## Fe2Ir4Ni3 (C2/m)
LDA results
remark: not the ground state
net magnetic moment: 0.47 μB/atom

## Ti2Ag3 (I4/mmm)
HSE06 results
net magnetic moment: 0.47 μB/atom